Calculated properties

Q: What does r2SCAN on HSE06 geometries give for B on Mg's site next to Na on Mg's site in MgO (space group Fm-3m) (charge -1, spin 1/2, about Cs symmetry, nucleus: Na with 6 O at 2.17 to 2.23 Å and 1 B at 2.56 Å, part of the defect, 2.56 Å from the atom with the most spin) (remark: the isotropic part lacks core polarization)?
A: The isotropic ²³Na hyperfine coupling a is 9.90 MHz and the axial ²³Na hyperfine coupling b (A∥ = a + 2b) is 0.55 MHz.